Task: estimate the DFT-r2SCAN result for LaHf2Zn9 (R-3m).
Answer: first-neighbor distance r(Zn–Zn) 2.55 angstrom, nearest-neighbour bond length d(Hf–Zn) 2.96 angstrom and nearest-neighbour bond length d(La–Zn) 3.04 angstrom

Q: What does r2SCAN+rVV10 give for C₁₂H₁₁Cl₂HgNOS (P1̄)?
A: The nearest-neighbour bond length d(H–C) is 1.08 angstrom, the nearest-neighbour bond length d(N–O) is 1.30 angstrom, the nearest-neighbour bond length d(N–C) is 1.35 angstrom, the first-neighbor distance r(C–C) is 1.38 angstrom, the nearest-neighbour bond length d(C–S) is 1.74 angstrom and the nearest-neighbour bond length d(Hg–Cl) is 2.32 angstrom.

Q: What does r2SCAN+rVV10 give for CuZr₄Te₈ (F4̄3m)?
A: The nearest-neighbour bond length d(Cu–Te) is 2.53 angstrom and the nearest-neighbour bond length d(Zr–Te) is 2.89 angstrom.

Q: What does DFT-r2SCAN give for Cd₂PaVO₆ (R3)?
A: The nearest-neighbour bond length d(V–O) is 2.02 angstrom, the nearest-neighbour bond length d(Pa–O) is 2.17 angstrom and the nearest-neighbour bond length d(Cd–O) is 2.21 angstrom.

Q: What does r2SCAN+rVV10 give for Ag3Sn2GeTe6 (C2/m)?
A: The nearest-neighbour bond length d(Ag–Te) is 2.94 angstrom, the nearest-neighbour bond length d(Ge–Te) is 2.95 angstrom and the nearest-neighbour bond length d(Sn–Te) is 2.99 angstrom.

Q: What does DFT-r2SCAN give for La2FeSn2 (C2/m)?
A: The nearest-neighbour bond length d(Fe–Sn) is 2.67 angstrom and the nearest-neighbour bond length d(La–Sn) is 3.27 angstrom.

Q: What does DFT-r2SCAN give for CuZnF₄ (C2/c)?
A: The nearest-neighbour bond length d(Cu–F) is 1.90 angstrom and the nearest-neighbour bond length d(Zn–F) is 1.95 angstrom.

Task: estimate the DFT-r2SCAN result for Ag4GeO4 (P-1).
Answer: nearest-neighbour bond length d(Ge–O) 1.75 angstrom and nearest-neighbour bond length d(Ag–O) 2.16 angstrom

Q: What does DFT-r2SCAN give for Ca₃Ti₂O₇ (Cmcm)?
A: The nearest-neighbour bond length d(Ti–O) is 1.93 angstrom and the nearest-neighbour bond length d(Ca–O) is 2.26 angstrom.

Q: What does DFT-r2SCAN give for Sr₃Ca (P4/mmm)?
A: The nearest-neighbour bond length d(Sr–Ca) is 4.11 angstrom and the first-neighbor distance r(Sr–Sr) is 4.23 angstrom.

Q: What does DFT-r2SCAN give for YCo₂Al (Pmma)?
A: The first-neighbor distance r(Co–Co) is 2.43 angstrom, the nearest-neighbour bond length d(Co–Al) is 2.56 angstrom and the nearest-neighbour bond length d(Y–Co) is 2.82 angstrom.

Q: What does DFT-r2SCAN give for Rb3Sm2YO6 (C2/m)?
A: The nearest-neighbour bond length d(Y–O) is 2.32 angstrom, the nearest-neighbour bond length d(Sm–O) is 2.37 angstrom and the nearest-neighbour bond length d(Rb–O) is 2.92 angstrom.

Q: What does DFT-r2SCAN give for Y₂Ir₅InSi₂ (P4/mbm)?
A: The nearest-neighbour bond length d(Ir–Si) is 2.41 angstrom, the nearest-neighbour bond length d(Y–Si) is 2.78 angstrom and the nearest-neighbour bond length d(Ir–In) is 2.84 angstrom.

Q: What does DFT-r2SCAN give for LaIn₃ (P6₃/mmc)?
A: The first-neighbor distance r(In–In) is 3.13 angstrom and the nearest-neighbour bond length d(La–In) is 3.37 angstrom.

Task: estimate the r2SCAN+rVV10 result for C₁₀H₈MnO₆ (C2/c).
Answer: nearest-neighbour bond length d(H–C) 1.08 angstrom, nearest-neighbour bond length d(C–O) 1.26 angstrom, first-neighbor distance r(C–C) 1.39 angstrom and nearest-neighbour bond length d(Mn–O) 2.04 angstrom

Q: What does DFT-r2SCAN give for BiSc₄TeSe₂ (P2/m)?
A: The nearest-neighbour bond length d(Sc–Se) is 2.72 angstrom, the nearest-neighbour bond length d(Bi–Sc) is 2.96 angstrom and the nearest-neighbour bond length d(Sc–Te) is 2.99 angstrom.

Q: What does DFT-r2SCAN give for La₅Ga₂As (I4/mcm)?
A: The first-neighbor distance r(Ga–Ga) is 3.02 angstrom, the nearest-neighbour bond length d(La–Ga) is 3.14 angstrom and the nearest-neighbour bond length d(La–As) is 3.24 angstrom.

Q: What does r2SCAN+U give for K2BaCu(NO2)6 (Fmmm)?
A: The nearest-neighbour bond length d(N–O) is 1.24 angstrom, the nearest-neighbour bond length d(Cu–N) is 2.03 angstrom, the nearest-neighbour bond length d(Ba–O) is 2.84 angstrom and the nearest-neighbour bond length d(K–O) is 3.11 angstrom.

Task: estimate the DFT-r2SCAN result for Li₁₀N₃Cl (P6̄m2).
Answer: nearest-neighbour bond length d(Li–N) 1.91 angstrom and nearest-neighbour bond length d(Li–Cl) 2.84 angstrom

Task: estimate the DFT-r2SCAN result for MgS (P63mc).
Answer: nearest-neighbour bond length d(Mg–S) 2.45 angstrom

Q: What does DFT-r2SCAN give for YPd₂Cu₂Ag (Imm2)?
A: The first-neighbor distance r(Cu–Cu) is 2.49 angstrom, the nearest-neighbour bond length d(Pd–Cu) is 2.55 angstrom, the nearest-neighbour bond length d(Cu–Ag) is 2.87 angstrom and the nearest-neighbour bond length d(Y–Pd) is 2.98 angstrom.

Q: What does DFT-r2SCAN give for Ba₈IrAu₂ (C2/m)?
A: The nearest-neighbour bond length d(Ba–Ir) is 3.04 angstrom and the nearest-neighbour bond length d(Ba–Au) is 3.20 angstrom.

Q: What does DFT-r2SCAN give for Ni₂Cu₁₃ (P1̄)?
A: The first-neighbor distance r(Ni–Ni) is 2.48 angstrom, the nearest-neighbour bond length d(Ni–Cu) is 2.49 angstrom and the first-neighbor distance r(Cu–Cu) is 2.50 angstrom.

Q: What does r2SCAN+U give for Sr₂MnTaO₆ (C2/m)?
A: The nearest-neighbour bond length d(Mn–O) is 1.91 angstrom, the nearest-neighbour bond length d(Ta–O) is 1.92 angstrom and the nearest-neighbour bond length d(Sr–O) is 2.52 angstrom.

Task: estimate the DFT-r2SCAN result for Mg₆RhCu₅ (Cmmm).
Answer: nearest-neighbour bond length d(Mg–Cu) 2.67 angstrom and nearest-neighbour bond length d(Mg–Rh) 2.67 angstrom

Task: estimate the r2SCAN+U result for Al₂VO₅ (Cmcm).
Answer: nearest-neighbour bond length d(V–O) 1.81 angstrom and nearest-neighbour bond length d(Al–O) 1.83 angstrom

Task: estimate the r2SCAN+rVV10 result for C₄H₁₆In₂N₂S₇Sb₂ (C2/c).
Answer: nearest-neighbour bond length d(N–H) 1.03 angstrom, nearest-neighbour bond length d(H–C) 1.09 angstrom, nearest-neighbour bond length d(H–S) 2.30 angstrom, nearest-neighbour bond length d(In–S) 2.46 angstrom and nearest-neighbour bond length d(Sb–S) 2.46 angstrom

Q: What does DFT-r2SCAN give for La₃Au₂ (P4/mbm)?
A: The first-neighbor distance r(Au–Au) is 3.08 angstrom and the nearest-neighbour bond length d(La–Au) is 3.21 angstrom.

Q: What does r2SCAN+rVV10 give for La₅Ru₂Te₂ (Cmce)?
A: The nearest-neighbour bond length d(La–Ru) is 2.88 angstrom and the nearest-neighbour bond length d(La–Te) is 3.36 angstrom.

Task: estimate the DFT-r2SCAN result for MgPtTe (F4̄3m).
Answer: nearest-neighbour bond length d(Mg–Pt) 2.75 angstrom and nearest-neighbour bond length d(Pt–Te) 2.75 angstrom

Task: estimate the DFT-r2SCAN result for Ba₂HfTaS₆ (R3̄m).
Answer: nearest-neighbour bond length d(Ta–S) 2.42 angstrom, nearest-neighbour bond length d(Hf–S) 2.51 angstrom and nearest-neighbour bond length d(Ba–S) 3.44 angstrom

Task: estimate the DFT-r2SCAN result for Ta₄WC₅ (R3̄m).
Answer: nearest-neighbour bond length d(W–C) 2.20 angstrom and nearest-neighbour bond length d(Ta–C) 2.22 angstrom